First-principles data

Calculations on β-tungsten monoboride with r²SCAN yield a crystal density of 15.62 g cm⁻³, an atomisation energy per atom of 7.44 eV per atom and a density of states at the Fermi level of 0.38 per eV per atom. In the lab, it shows a density of 16 g/cm³ (β). In the lab, WB (tetragonal, I41/amd) shows a cohesive energy of 7.73 eV per atom (atomization energy from thermochemical data at 298 K).

Calculations on tetragonal AgF6Ti [I4/mmm, No. 139] with r²SCAN yield a net magnetic moment μ of 0.0 Bohr magnetons per atom.

With r²SCAN, we obtain for hexagonal Al3La2Th [P6_3/mmc, No. 194] a net magnetic moment μ of 0.0 Bohr magnetons per atom.

Calculations on ZrNb2B6 [P6/mmm] with PBE yield an elastic shear modulus of 222 GPa and an elastic modulus (E) of 522 GPa.

Calculations on hexagonal aluminum monoxycarbide [P-6m2, No. 187] with r²SCAN yield a crystal density of 3.26 g cm⁻³ and an atomisation energy per atom of 5.77 eV per atom. Measurements on Al2CO (wurtzite type, P63mc) find a density of 3.09 g/cm³ (X-ray density, x-ray diffraction).

Calculations on cubic BeNi3 [Pm-3m, No. 221] with r²SCAN yield a crystal density of 7.83 g cm⁻³, an energy relative to the most stable decomposition products of 85 meV/atom, an atomisation energy per atom of 4.59 eV per atom and a density of states at the Fermi level of 0.60 per eV per atom.

Calculations on calcite-type AlBO3 [R-3c] (gap: HSE06, wavelength: 589, thickness: 500) with r²SCAN with independent particles and HSE06's gap, where absorption reaches 1 per μm (remark: by direct transitions alone, 0.59 eV above the indirect gap) yield a photon energy at which the absorption coefficient reaches 1 μm⁻¹ of 8.54 eV.

Calculations on orthorhombic As5GeNi3 [Pmn2_1, No. 31] with r²SCAN yield an enthalpy of formation of -0.2 eV per atom.

Calculations on orthorhombic rubidium tin trichloride [Pnma, No. 62] with the Wannier-Mott model (on r²SCAN's masses and permittivity) (remark: by the Wannier-Mott model) yield a calculated exciton binding energy included in the optical gap of 0.10 eV.

With r²SCAN+U, we obtain for tetragonal CaCoF6K2 [P4/mmm, No. 123] a net magnetic moment μ of 0.0 Bohr magnetons per atom.

Calculations on orthorhombic BiEuO4 [Fddd, No. 70] with r²SCAN+rVV10 (remark: the magnetic order is undecided) yield a net magnetic moment μ of 0.0 Bohr magnetons per atom.

Calculations on cubic AlMn2Zn [Fm-3m, No. 225] with r²SCAN yield a largest site-resolved magnetic moment of 3.53 Bohr magnetons, a saturation magnetization of 1.43 T, a magnitude of the spin polarisation of the Fermi-level density of states of 39 % and an energy change from FM to the most stable non-FM ordering of 11.9 meV per magnetic atom.

Calculations on Cs5S2Cl [P212121] with r²SCAN yield an enthalpy of formation of -1.5 eV per atom.

With PBEsol+U+V, we obtain for MnFeF6 [C2/c] (element: Mn) a mean linear-response U of 6.67 eV, a metal–ligand Hubbard ⟨V⟩ (LR) of 1.45 eV and a d character of the VBM (PBEsol+U+V) of 33 %.

With HSE06, we obtain for calcite calcium carbonate a calculated smallest direct gap of 7.24 eV.

With r²SCAN, we obtain for tetragonal CdSe2Zn [P-4m2, No. 115] an enthalpy of formation of -0.8 eV per atom.

With HSE06, we obtain for tetragonal nickel manganite [P4_122, No. 91] a calculated smallest direct gap of 2.41 eV and a crystal density of 5.25 g cm⁻³.

With r²SCAN+U, we obtain for triclinic K2Co(SeO4)2·2H2O [P-1, No. 2] a net magnetic moment μ of 0.0 Bohr magnetons per atom.

With r²SCAN, we obtain for monoclinic Li9SiSn2 [Pm, No. 6] a net magnetic moment μ of 0.0 Bohr magnetons per atom.

With r²SCAN, we obtain for tetragonal Pt2ScY [P4/mmm, No. 123] a calculated E_gap of 0.0 eV.

With HSE06, we obtain for ThHfBr2Cl6 [C2] a calculated E_gap of 3.1 eV.

Calculations on NiBr2Cl2 [P-3m1] with r²SCAN+rVV10 yield a crystal density of 4.00 g cm⁻³, an energy relative to the most stable decomposition products of 123 meV/atom and an atomisation energy per atom of 2.65 eV per atom.

With LDA, we obtain for orthorhombic AsCs2O6V [Pmc2_1, No. 26] a net magnetic moment μ of 0.0 Bohr magnetons per atom.

With r²SCAN+rVV10, we obtain for CsScBr3 [P63/mmc] a cell volume per atom of 32 A^3/atom.

Calculations on fergusonite lutetium niobate with HSE06 with spin-orbit coupling yield a difference between the direct and fundamental band gaps (HSE06+SOC) of 0.11 eV and a decrease in the HSE06 bandgap on including SOC of 0.00 eV.

Calculations on trigonal strontium nickel niobate [P-3m1, No. 164] with r²SCAN+U yield a largest site-resolved magnetic moment of 1.71 Bohr magnetons, a saturation magnetization of 0.00 T and an energy change from FM to the most stable non-FM ordering of -2 meV per magnetic atom.

Calculations on hexagonal Co3Cu2La [P6/mmm, No. 191] with r²SCAN yield a cell volume per atom of 15 A^3/atom.

Calculations on FeOBr [Pca21] with r²SCAN+rVV10 yield a net magnetic moment μ of 0.0 Bohr magnetons per atom.

Calculations on cubic CaF3Mn [Pm-3m, No. 221] with r²SCAN+U yield a net magnetic moment μ of 0.0 Bohr magnetons per atom.

Calculations on rhombohedral BiNi3S2Sn [R-3m, No. 166] with r²SCAN yield an enthalpy of formation of -0.3 eV per atom.

Calculations on tetragonal vanadium diantimonide [I4/mcm, No. 140] with r²SCAN yield a largest site-resolved magnetic moment of 2.14 Bohr magnetons, a saturation magnetization of 0.00 T, a magnitude of the spin polarisation of the Fermi-level density of states of 0.0 % and an energy change from FM to the most stable non-FM ordering of -68 meV per magnetic atom.

Calculations on monoclinic CuF9Rb7 [C2/m, No. 12] with r²SCAN yield an enthalpy of formation of -2.7 eV per atom.